| crystal | theory | energy change from the start [eV] |
|---|---|---|
| Si: silicon with 2 P added and 3 Si removed, structure 1542ca | PBEsol | -0.62 |